HoPdZn (P-62m, #189) was studied in r2SCAN, where its maximum phonon frequency equals 184 1/cm, its average phonon frequency ⟨ω⟩ equals 109 1/cm, its first-moment Debye temperature equals 210 K, its widest gap in the phonon density of states equals 15 1/cm, its zero-point vibrational energy equals 20.3 meV atom⁻¹ and its constant-volume specific heat capacity at 298 K equals 0.217 J/(g K). Sr3LaTa3O12 (R3m) was studied in r2SCAN, where its mean ε∞ equals 4.55. Electrons in BiCuSCl2 (Cmcm) was studied in HSE06 + spin-orbit coupling, where its S at carrier concentration 1e+18 cm⁻³ and T = 900 K equals -645 uV/K, its S at carrier concentration 1e+19 cm⁻³ and T = 900 K equals -460 uV/K, its S at carrier concentration 1e+20 cm⁻³ and T = 900 K equals -266 uV/K and its S at carrier concentration 1e+21 cm⁻³ and T = 900 K equals -91 uV/K. brownmillerite Ba2In2O5 was studied in r2SCAN, where its 1D u_rms(Ba) at 298 K equals 0.088 Å, its 1D u_rms(In) at 298 K equals 0.078 Å and its 1D u_rms(O) at 298 K equals 0.102 Å. WMoSe4 (P-6m2, #187) was studied in r²SCAN+rVV10 and r²SCAN (remark: signs depend on the cell's orientation), where its piezoelectric constant d22 equals -2.9 pC/N. Within r2SCAN, chalcopyrite CuBS2 is found to have an ε(0) of 9.1. Within r²SCAN + spin-orbit coupling, positive charge carriers (holes) in TeS2 (C2, #5) is found to have a S at carrier concentration 1e+18 cm⁻³ and T = 900 K of 683 uV/K, a S at carrier concentration 1e+19 cm⁻³ and T = 900 K of 490 uV/K, a S at carrier concentration 1e+20 cm⁻³ and T = 900 K of 295 uV/K and a S at carrier concentration 1e+21 cm⁻³ and T = 900 K of 124 uV/K. Within r²SCAN + spin-orbit coupling, conduction electrons in anatase TiO2 is found to have a S at carrier concentration 1e+18 cm⁻³ and T = 300 K of -484 uV/K, a S at carrier concentration 1e+19 cm⁻³ and T = 300 K of -289 uV/K, a S at carrier concentration 1e+20 cm⁻³ and T = 300 K of -118 uV/K and a S at carrier concentration 1e+21 cm⁻³ and T = 300 K of -30 uV/K. Sr3Cu2Fe2O5Se2 (I4/mmm, #139) was studied in r2SCAN, where its % change in a per 1% change in cell volume equals 0.22 and its linear strain along c (%) per 1% increase in volume equals 0.57. Within r2SCAN, TiSnO4 (Cm, #8) is found to have a frequency of the highest polar LO mode of 811 1/cm. W2Te3Se (Pm, #6) was studied in r²SCAN+rVV10, where its calculated energy band gap equals 0.00 eV. ZnInGaO4 (R3m, #160) was studied in r2SCAN (remark: signs depend on the cell's orientation), where its piezoelectric constant d15 equals 3.3 pC/N, its piezoelectric constant d22 equals 1.5 pC/N, its piezoelectric constant d31 equals 2.0 pC/N and its piezoelectric constant d33 equals -4.3 pC/N.